Task: estimate the r2SCAN + SOC result for C14H12Br2N2Pb (space group C2/c).
Answer: SOC-corrected r2SCAN band gap 2.39 eV

Q: What does r2SCAN + SOC give for NbAlBa2O6 (space group Fm-3m, no. 225)?
A: The SOC-corrected r2SCAN band gap is 3.45 eV.